First-principles data

Ta2W4Ti [R-3m, no. 166] by GGA-PBEsol → electrical resistivity at 300 K 13.0 micro-ohm cm
In4NAs2P [R3m, no. 160] by r2SCAN+SOC → volume 24.4 A^3/atom
Sc4TiVNi6 [C2/m, no. 12] by r²SCAN → formation energy -0.38 eV atom⁻¹
Sr2SbCl [R-3m, no. 166] by PET-OMat-S (machine-learned potential) → volume 35.8 A^3/atom